Calculated properties

DD-PBE0 on HSE06 geometries predicts that the complex formed by Sc incorporated on the Zr sublattice and La incorporated on the Zr sublattice (Sc$_{Zr}$–La$_{Zr}$) in m-ZrO$_{2}$ (charge -1, spin 1/2, about C1 symmetry, nucleus: Zr with 7 O at 2.02 to 2.37 Å, 2.09 Å from the atom with the most spin) (remark: this charge is never the stable one; the isotropic part lacks core polarization) has an axial ⁹¹Zr hyperfine coupling b (A∥ = a + 2b) of -0.64 MHz.